DFT results

Task: estimate the GGA-PBEsol result for MnFePt6 [P4/mmm] ((100)-plane biaxial strain: -1.6%).
Answer: net magnetization 1.09 Bohr magnetons per atom

Q: What does GGA-PBE give for MnFePd [I4mm] (+2.4% shear strain between [001] and [100])?
A: The net magnetization is 0.00 Bohr magnetons per atom.

Q: What does LDA+U give for HfVTi2O8 [Cmmm] (+1.6% uniaxial strain along [100])?
A: The net magnetization is 0.08 Bohr magnetons per atom.

Task: estimate the GGA-PBE result for RuNbO4 [Cmmm] ((100)-plane biaxial strain: +0.8%).
Answer: net magnetization 0.01 Bohr magnetons per atom